SrLiBi [P-6m2]; HSE06; formation energy per atom -0.87 eV/atom